Within BLYP, Ti2Si2MoC5 (#156) (P3m1 configuration, 12% heteroatomic pairs) (remark: doubtful: it includes the strain energy of another functional's geometry) is found to have an E_f of -0.12 eV per atom.
Within DFT (PBEsol), SbTe2 (#12) is found to have an E_f of -0.06 eV per atom.
YC (F-43m) was studied in RPA@r²SCAN, where its E_f equals 0.39 eV per atom.
Within MS1, BiSbO2Se (#65) is found to have an E_f of -0.88 eV per atom.
HfAlPd6 (P4/mmm) was studied in PET-OMat-S (machine-learned potential), where its E_f equals -0.77 eV per atom.
MnPtCoAl (F-43m) was studied in OFR2, where its E_f equals -0.60 eV per atom.
V2Sn3Te10 (#12) was studied in r²SCAN+D3(BJ), where its E_f equals -0.24 eV per atom.
Ga3AlN2As2 (Pm) was studied in HSE06 hybrid DFT (remark: doubtful: it includes the strain energy of another functional's geometry), where its E_f equals -0.27 eV per atom.